DFT results

## O6RhRuSr2 in R-3, Sc-for-Sr substitution (Sc_{Sr}), substitution level 1/6
PBEsol results
density of states within about 0.4 eV of the Fermi level: 0.405 states/eV per atom
spin polarisation near the Fermi level: -34.36 %
net spin moment of the cell: 7.956 μB
largest spin moment on one atom: 1.329 μB

## anti-NiAs-type niobium(III) nitride, Sn-for-Nb substitution (Sn_{Nb}), substitution level 1/18
r2SCAN+SOC results
density of states within about 0.4 eV of the Fermi level: 0.233 states/eV per atom